Q: What does HSE06 on r2SCAN geometries give for a Ga atom (neighbours O at 1.82, 1.84, 1.84 and 1.87 Å; nearest metal Ga at 3.08 Å; 4.58 Å from the defect) at an O vacancy holding one H (charge 0; as H on metal; the missing O was bonded to 1 In, 1 Ga and 1 Zn; nearest metals In at 1.5 Å, Ga at 1.8 Å, Zn at 2.2 Å, Zn at 3.4 Å and Zn at 3.5 Å) in low-density a-InGaZnO$_{4}$ (ρ = 5.24 g/cm³) (remark: a learned potential made the glass; this form is never the stable one in HSE06)?
A: The integrated s spin density within the atom's PAW sphere is 0.004 electrons, the atomic p spin population (PAW sphere) is 0.005 electrons and the spin-up minus spin-down d occupation in the atom's PAW sphere is 0.001 electrons.